Computed values

Task: estimate the B3LYP-D4/C-PCM with 12 explicit outer waters result for the aqueous [TiF$_2$(OH)$_3$(H$_2$O)]²⁻ ion (octahedral, spin multiplicity 2).
Answer: ⟨d(Ti–F)⟩ 2.042 Å, average titanium–hydroxide bond distance 2.015 Å, d$_{avg}$(Ti–OH₂) 2.343 Å, number of solute–outer water hydrogen bonds with the solute as donor 4 and number of solute–outer water hydrogen bonds with the solute as acceptor 9